{"compound": "orthorhombic Ti-Al compound TiAl₂", "space_group": "No. 59", "system": "(0 1 0) surface, film thickness 5.6 Å", "method": "SG4", "remark": "doubtful: it includes the strain energy of another functional's geometry", "surface energy per unit area [J/m2]": 1.8}